DFT results

loss of one F atom from adsorbed CH3F to the Al/Ni-terminated NiAl(110) surface, leaving CH3* and F* by r2SCAN+rVV10//rev-vdW-DF2 (remark: not checked against measurements) → reaction energy E_rxn, non-interacting separate adsorbates -1.24 eV
first intermediate in the aqueous cleavage of the Si-Si bond of Si(OH)-Si at a corner of a ten-atom cage cut from silicon and capped with H, as on a (111) face (a cluster model of silicon) by water, 3 further explicit waters, in pure water, associative path; at this point: adduct by B3LYP-D4/C-PCM → Si–Si distance to the leaving group 2.860 angstrom
gaseous Ga(OH2)⁻, triplet, in loosely held pieces, anion of: aquagallium by ωB97X-D3(BJ) → harmonic normal-mode frequency no. 1 of 6 counted from the lowest 56 cm^-1, harmonic normal-mode frequency no. 2 of 6 counted from the lowest 94 cm^-1, harmonic normal-mode frequency no. 3 of 6 counted from the lowest 317 cm^-1, harmonic normal-mode frequency no. 4 of 6 counted from the lowest 1641 cm^-1, harmonic normal-mode frequency no. 5 of 6 counted from the lowest 3728 cm^-1, harmonic normal-mode frequency no. 6 of 6 counted from the lowest 3768 cm^-1
the reaction Al(CH3CH(CH2)CH3)3* + ScI3* → Al(CH3CH(CH2)CH3)3I* + ScI2* on Al/Sc-terminated Al3Sc(111) by harmonic transition-state theory on rev-vdW-DF2 (remark: this method missed its lab check on barriers; no saddle, and the path may rise further) → 200 °C forward rate constant per site at unit coverages, log10(k/s⁻¹) 1.9, 300 °C forward rate constant per site at unit coverages, log10(k/s⁻¹) 4.0, 400 °C forward rate constant per site at unit coverages, log10(k/s⁻¹) 5.4
W(CO)6 on θ = 0.5 ML O (threefold hollows, 2×1) on Mo(110), 0.89 intact molecules per nm² by vdW-DF2 (remark: at best metastable, as a reacted form is lower in r2SCAN+rVV10) → length of the shortest adsorbate-to-surface C-Mo bond 2.17 angstrom
cubic aluminum monophosphide, Na-on-Al substitution by hybrid DFT (HSE06) → r_min(Na–P), charge state q = +1 2.70 angstrom, off-centre displacement of the Na atom at charge +1 0.75 angstrom, r_min(Na–P), charge state q = 0 2.63 angstrom, off-centre displacement of the Na atom at charge 0 0.29 angstrom, r_min(Na–P), charge state q = -1 2.57 angstrom, off-centre displacement of the Na atom at charge -1 0.24 angstrom
anatase TiO2 co-doped with 2 P on Ti and 2 N on O sites per 8 formula units, lowest-energy configuration found, zero stress, space group P21, axes of the ideal anatase cell with a ≤ b by DFT-PBEsol (remark: the same calculation in PBEsol on the r2SCAN+rVV10 structure missed its lab check) → optical dielectric constant along the a axis 5.91, ε^∞_bb 5.91, clamped-ion dielectric constant in the c direction 5.23
c-boron nitride, H at an interstitial site, lowest-energy configuration for each charge state by DD-r2SCAN (remark: not checked against measurements) → defect relaxation volume in charge state +1 at EF = E_VBM 4.0 Å³, trace of the relaxation volume tensor for q = +1, EF at the CBM 4.6 Å³, (dE_f/dε_∥)_min over orientations, (001) biaxial strain, tension positive, q = +1, EF = E_VBM -177 meV/%, (dE_f/dε_∥)_max over orientations, (001) biaxial strain, tension positive, q = +1, EF = E_VBM -130 meV/%, dE_f/dε for uniaxial stress ∥ [110] (ε > 0 in tension, q = +1, EF = E_VBM, min. over orientations) -154 meV/%, upper limit over orientations of the formation energy vs. tensile strain slope, uniaxial stress along [110], charge +1, Fermi energy at the valence band edge -24 meV/%
bare W(110), (cyclopentadienyl)tris(dimethylamido)hafnium adsorbed on a full inhibitor layer of methanethiol (bound by MeSH → CH3S* + ½ H2; 8.1 per nm²), less one molecule per cell,, 1.48 nm² cell by transition-state theory on optB88-vdW//r2SCAN+rVV10 (remark: not checked against measurements; the reference layer relaxed to a lower form; with estimated vibrations) → log10 of the first-order rate constant for molecular desorption in s⁻¹ at 150 °C 10.0, log10 of the first-order rate constant for molecular desorption in s⁻¹ at 250 °C 11.8, log10 of the first-order rate constant for molecular desorption in s⁻¹ at 350 °C 13.0
monoclinic hafnium zirconate in Pc, Ga–N defect pair (Ga_Hf–N_O), polar orthorhombic phase, Hf and Zr in alternate (001) planes, charge -2, on the O site with 2 Hf at 2.12 to 2.24 Å and 2 Zr at 2.15 to 2.26 Å, atom: N with 1 Ga at 1.95 Å, 2 Zr at 2.14 to 2.22 Å and 1 Hf at 2.19 Å, part of the defect by HSE06 ΔSCF on r2SCAN geometries (remark: such values missed their lab check) → N 1s core-level binding energy shift relative to substitutional N on the O site in charge state -1 0.03 eV
clean TiN(100) surface, reaction Hf(NMe2)4 → C8H23HfN4* + H* (by C-H scission, on the surface's metal atoms; Hf(NMe2)4 = tetrakis(dimethylamido)hafnium) at a full inhibitor layer of pyridine (bound by pyridine → C5H4N* + ½ H2; 4.5 per nm²), less one molecule per cell,, 1.78 nm² periodic slab model by rev-vdW-DF2//r2SCAN+rVV10 (remark: not checked against measurements; a higher saddle may lie on the way; its electronic state is in doubt) → ΔE‡ (from the adsorbed state) 2.52 eV
wurtzite GaN alloyed with In at 4.17% of the cation sites, zero stress, single Ga46In2N48 SQS, monodomain state by r2SCAN+rVV10 (remark: not checked against measurements) → elastic constant C11 356 GPa, elastic constant C12 135 GPa, elastic constant C13 99 GPa, elastic constant C33 393 GPa, elastic constant C44 94 GPa
Ta2O5 (amorphous), reaction Ta-O + H2 → Ta-H + H-O of one molecule with one Ta-O bond, lowest identified by screening such bonds by PBE0-D3(BJ) on r2SCAN+rVV10 geometries (remark: the same calculation in r2SCAN+rVV10 missed its lab check on reaction energies; a learned potential made the glass; the search is unsure in glasses with a metal; reducing the cations instead may be far more favourable; the attacked bond doesn't fully break) → reaction energy ΔE referenced to the isolated molecule and the bare glass, negative if favorable 0.10 eV
gas-phase dissociative ionization e⁻ + Et2S → CH3CH2S + C2H5⁺ + 2 e⁻, parent molecule: diethyl sulfide by CCSD(T)//ωB97X-D3(BJ) (remark: not checked against measurements) → thermochemical threshold Eth(0 K) 11.14 eV
amorphous Al2O3 surface bearing 7.2 OH groups per nm², reaction O-H* + AlMe3 → O-AlMe2* + CH4 (AlMe3 = trimethylaluminium), 1.11 nm² surface unit cell, gas-phase pressure of 10 Pa by transition-state theory on optB88-vdW//r2SCAN+rVV10 (remark: r2SCAN+rVV10 missed its lab check on sticking probabilities; a lower path may exist; includes a surface proton's move; one patch of a glass that a learned potential made; the slab has a lower form) → log10 of the net rate per site in s⁻¹ at 150 °C, ignoring competing reactions 4.5, log10 of the net rate per site in s⁻¹ at 250 °C, ignoring competing reactions 4.4, log10 of the net rate per site in s⁻¹ at 350 °C, ignoring competing reactions 4.4, log10 of the net rate per site in s⁻¹ at 450 °C, ignoring competing reactions 4.4
a-InGaZnO4, O atom (bonded to 2 In and 1 Ga; 2.71 Å from the defect) at an O vacancy holding two H (charge 0; as two H on metals; the missing O was bonded to 2 Ga and 1 Zn; nearest metals Ga at 1.7 Å, Ga at 1.9 Å, Zn at 2.0 Å, Zn at 3.8 Å and In at 3.9 Å) by DFT (r2SCAN) (remark: such values missed their lab check; a learned potential made the glass) → ¹⁷O quadrupole coupling constant (C_Q) 4.16 MHz, electric-field-gradient (EFG) asymmetry η 0.32
first intermediate in the aqueous cleavage of the Si-Si bond of SiH2(OH)-Si(GeH3)3 (a cluster model of SiGe) by HF, 3 further explicit waters, etchant at 1 mol/L, associative path; at this point: adduct by B3LYP-D4/C-PCM → Si–Si distance to the leaving group 2.362 angstrom, internuclear separation R(Si–F) of the new bond 1.816 angstrom, angle between the newly formed bond and the leaving-group bond 90 °
4H-carborundum, Cd-on-Si substitution, 4H polytype, -2 charge state at the silicon h site by DFT-PBEsol (remark: from a small supercell, whose images affect the defect strongly) → d_Cd–C (3 nearest C) 2.13 angstrom, Cd–C bond-stretching stiffness for each of the 3 C atoms closest to Cd 9.5 eV/Å², Cd–C distance (4th nearest C atom) 2.14 angstrom, Cd–C stretching force constant for the 4th nearest C atom 8.7 eV/Å²
rutile TiO2 with 2 Y for Ti and 1 O vacancy in 8 formula units, lowest arrangement found, (110) film clamped to the lattice of SnO2, space group Imm2 by r2SCAN+rVV10 (remark: not checked against measurements; for one orientation of the dopants) → ECN of Y 6, maximum displacement d_max of Y from its ideal site 0.13 angstrom, maximum displacement d_max of O from its ideal site 0.26 angstrom
H* + Ru(CH3)Cl(CO)3* → CH4* + RuCl(CO)3* on Al-terminated RuAl(100) by harmonic transition-state theory on optB88-vdW//rev-vdW-DF2 (remark: the same calculation in rev-vdW-DF2 missed its lab check on barriers) → 200 °C forward rate constant per site at unit coverages, log10(k/s⁻¹) 1.5, 300 °C forward rate constant per site at unit coverages, log10(k/s⁻¹) 3.5, 400 °C forward rate constant per site at unit coverages, log10(k/s⁻¹) 4.9, log10 of the site-normalized backward rate constant in s⁻¹ at unit coverages, 300 °C -5.2
gas-phase dissociation AsH2Ph → AsHPh + H by PBE0-D3(BJ)//ωB97X-D3(BJ) (remark: not checked against measurements) → bond cleavage energy at 0 K 2.84 eV
O2 adsorbed on Ru(0001)-(2×2)-O with 0.25 ML O in hcp hollows, coverage 0.99 per nm², reacted: split into 2 × O (on Ru), 1 O-O bond opened by r2SCAN+rVV10 (remark: not checked against measurements; other products may be lower) → reaction energy for chemisorption from the gas, with reaction at the surface (negative = exothermic) -4.91 eV
vacuum-separated HfO2 (100) slab containing 6 cation planes and constructed from the antipolar orthorhombic structure (space group Pbca), indices referred to a 10.0 × 5.2 × 5.0 Å cell, 1 O adsorbed as peroxide per 26 Å² surface cell on each side by one-shot HSE06 on r2SCAN+rVV10 orbitals and geometries (remark: this method missed its lab check; the k-mesh can miss a band edge) → IP (bulk VBM, average of both sides) 8.70 eV
amorphous mixed oxide of indium, gallium and zinc in the atomic proportions 4:2:3, O atom (bonded to 2 In and 1 Zn at 1.94 to 2.06 Å), undefected host, quenched structure no. 5 by LAK on r2SCAN geometries (remark: such values missed their lab check; a learned potential made the glass; the sign means little, as η is near 1) → ¹⁷O quadrupole coupling constant (C_Q) -5.07 MHz
first-order saddle point for formation of SiH(CH2)(CH3)2 and OH from SiH(CH3)3 and atomic O via gas-phase abstraction, on the triplet surface by ωB97X-D3(BJ) → imag. freq. (abs. value) 1526 cm^-1, net Hirshfeld charge on the first reactant moiety 0.13 e, excess of spin-up over spin-down electrons on the first reactant's atoms 0.55
rearranged form of bare β-Si3N4(0001), after replacing 2 N by 3 O at 4.0 places per nm², reaction 2 N(surface) + 3 H2O(g) → 3 O(surface) + 2 NH3(g), in-plane supercell area: 1.50 nm2 by rev-vdW-DF2//r2SCAN+rVV10 (remark: not checked against measurements; a rebuilt layer, which a real surface needn't reach; its edge-sharing tetrahedra may be unusually reactive) → average ΔE of reaction over the coverage range from zero to the present coverage -5.10 eV, incremental reaction energy, averaged from 2.7 per nm² up to this coverage -5.05 eV
bond scission in CH3N* yielding CH3* + N* on Si-terminated HfSi(210) (axes chosen so that b < c < a) by optB88-vdW//rev-vdW-DF2 (remark: the same calculation in rev-vdW-DF2 missed its lab check) → activation energy from the adsorbed reactant 1.64 eV
amorphous In-Ga-Zn oxide (In:Ga:Zn = 4:1:1), In atom (neighbours O at 2.10, 2.11, 2.13, 2.16 and 2.19 Å; nearest metal Zn at 3.06 Å; 2.42 Å from the defect) at an O vacancy (charge +2; the missing O was bonded to 3 In and 1 Zn; nearest metals In at 2.4 Å, In at 2.6 Å, Zn at 2.6 Å, In at 2.7 Å and In at 3.3 Å) by LAK ΔSCF on r2SCAN geometries (remark: not checked against measurements; a learned potential made the glass; without the cell's charged background, about 0.2 eV higher per unit of positive charge) → ΔBE(In 3d) relative to the In mean in the defect-free film 0.63 eV
the gas-phase ion-pair formation e⁻ + MoCl3(NEtMe) → MoCl2(NEtMe)⁺ (rearranged) + Cl⁻ + e⁻ by ωB97M-V//ωB97X-D3(BJ) (remark: not checked against measurements) → thermochemical threshold Eth(0 K) 7.49 eV
amorphous mixed oxide of indium, gallium and zinc in the atomic proportions 5:1:6, Zn atom (bonded to 3 O at 1.89 to 1.92 Å), undefected host, quenched structure no. 1 by DFT (r2SCAN) (remark: such values missed their lab check; a learned potential made the glass) → ⁶⁷Zn quadrupolar coupling constant C_Q 50.1 MHz, electric-field-gradient (EFG) asymmetry η 0.39
cubic cobalt metal in Fm-3m, O diffusing interstitially, FM, p(O2) = 1 bar, dilute-solution approximation, compound formation neglected by r2SCAN + harmonic transition-state theory on rescaled RPBE geometries and vibrations (remark: the same calculation in RPBE missed its lab check on diffusivities; this functional tends to overestimate metals' moments) → log10 permeability in atoms/(m·s) at 400 °C 10.5, log10 permeability in atoms/(m·s) at 800 °C 13.4
a single Rh adatom at an A step (with a square microfacet) of Rh(111) by transition-state theory on RPBE with PBEsol's prefactor (remark: the same calculation in r2SCAN+rVV10 missed its lab check on barriers; the prefactor is assumed, and may be tenfold off) → kex,down per path (T = 25 °C) 160000 s⁻¹, kex,down per path (T = 100 °C) 4.5e+06 s⁻¹, kex,down per path (T = 250 °C) 1.9e+08 s⁻¹, kex,down per path (T = 400 °C) 1.6e+09 s⁻¹